First-principles data

Within binary-encounter-Bethe (BEB) theory on G0W0 levels//ωB97X-D3(BJ), gaseous SeF3 (name: selenium trifluoride) (remark: this method missed its lab check) is found to have a maximum total ionisation cross section by electron impact of 6.99 Å².
gaseous Cu(acac)(NMe3) (name: (acetylacetonato)(trimethylamine)copper) was studied in binary-encounter-Bethe (BEB) theory on Hartree-Fock orbitals with an ωB97M-V threshold (remark: not checked against measurements; its ionization threshold is unsure), where its maximum total ionisation cross section by electron impact equals 27.2 Å² and its electron impact energy at maximum σ_ion equals 88 eV.
gaseous Zn(NH2) (name: amidozinc) was studied in binary-encounter-Bethe (BEB) theory on Hartree-Fock orbitals with an ωB97M-V threshold (remark: this method missed its lab check), where its maximum total ionisation cross section by electron impact equals 5.83 Å².
gaseous SnCl3(NSi2H6) (name: trichloro(disilylamido)tin) was studied in binary-encounter-Bethe (BEB) theory on G0W0 levels//ωB97X-D3(BJ) (remark: this method missed its lab check), where its maximum total ionisation cross section by electron impact equals 23.7 Å².
gaseous CClI2 (name: chlorodiiodomethyl radical) was studied in binary-encounter-Bethe (BEB) theory on G0W0 levels//ωB97X-D3(BJ) (remark: this method missed its lab check), where its maximum total ionisation cross section by electron impact equals 16.3 Å².
Within binary-encounter-Bethe (BEB) theory on Hartree-Fock orbitals with an ωB97M-V threshold, gaseous GaBr3(thf) (name: tribromo(tetrahydrofuran)gallium) (remark: this method missed its lab check) is found to have a maximum total ionisation cross section by electron impact of 24.6 Å².
gaseous SiHMe2Cl (name: chlorodimethylsilane) was studied in binary-encounter-Bethe (BEB) theory on Hartree-Fock orbitals with an ωB97M-V threshold (remark: this method missed its lab check), where its maximum total ionisation cross section by electron impact equals 12.2 Å².
Within binary-encounter-Bethe (BEB) theory on G0W0 levels//ωB97X-D3(BJ), gaseous CH2OH (name: hydroxymethyl radical) (remark: this method missed its lab check) is found to have a maximum total ionisation cross section by electron impact of 4.88 Å².
Within binary-encounter-Bethe (BEB) theory on G0W0 levels//ωB97X-D3(BJ), gaseous MeOH (name: methanol) (remark: this method missed its lab check) is found to have a maximum total ionisation cross section by electron impact of 5.14 Å².
Within binary-encounter-Bethe (BEB) theory on Hartree-Fock orbitals with an ωB97M-V threshold, gaseous AlH2(NH2) (name: amidodihydridoaluminium) (remark: this method missed its lab check) is found to have a maximum total ionisation cross section by electron impact of 6.47 Å².
gaseous GeMe3(OtBu) (name: (tert-butoxy)trimethylgermane) was studied in binary-encounter-Bethe (BEB) theory on Hartree-Fock orbitals with an ωB97M-V threshold (remark: this method missed its lab check), where its maximum total ionisation cross section by electron impact equals 23.8 Å².
gaseous InH2(hmds) (name: (bis(trimethylsilyl)amido)dihydridoindium) was studied in binary-encounter-Bethe (BEB) theory on G0W0 levels//ωB97X-D3(BJ) (remark: this method missed its lab check), where its maximum total ionisation cross section by electron impact equals 33.7 Å².
gaseous Zr(OEt)2 (name: diethoxozirconium) was studied in binary-encounter-Bethe (BEB) theory on G0W0 levels//ωB97X-D3(BJ) (remark: not checked against measurements; a ground state's spin is unsure; spin-contaminated), where its maximum total ionisation cross section by electron impact equals 21.6 Å² and its electron impact energy at maximum σ_ion equals 72 eV.
gaseous SiH2(PH3) (name: dihydrido(phosphine)silicon) was studied in binary-encounter-Bethe (BEB) theory on Hartree-Fock orbitals with an ωB97M-V threshold (remark: this method missed its lab check), where its maximum total ionisation cross section by electron impact equals 9.66 Å².
gaseous VI3 (name: vanadium triiodide) was studied in binary-encounter-Bethe (BEB) theory on G0W0 levels//ωB97X-D3(BJ) (remark: not checked against measurements), where its maximum total ionisation cross section by electron impact equals 19.7 Å² and its electron impact energy at maximum σ_ion equals 57 eV.
gaseous SiH2(OH2) (name: aquadihydridosilicon) was studied in binary-encounter-Bethe (BEB) theory on G0W0 levels//ωB97X-D3(BJ) (remark: this method missed its lab check), where its maximum total ionisation cross section by electron impact equals 7.70 Å².